{"formula": "Sm₂Ti₂O₅S₂", "sg": "I4/mmm, tetragonal", "case": "(101) face, 7.5 Å thick film", "xc": "DFT (PBEsol)", "E_vac − EF [eV]": 4.68}
{"formula": "platinum niobium sulfide (PtNb₂S₆)", "case": "neutral sulfur vacancy (V_S) (site 1 of 3) in a sheet, 27-atom supercell", "xc": "HSE06 hybrid DFT", "remark": "doubtful", "E_vac − EF [eV]": 5.53}
{"formula": "Hf-Rh-Ni-Zn compound HfRhNiZn", "sg": "I-4m2, tetragonal", "case": "(100) face, 10.1 Å thick film", "xc": "AM05", "E_vac − EF [eV]": 3.84}
{"formula": "Sc-Fe compound Sc₅Fe", "sg": "C2/m, monoclinic", "case": "(100) face, 15.3 Å thick film", "xc": "HSE06 hybrid DFT", "E_vac − EF [eV]": 3.06}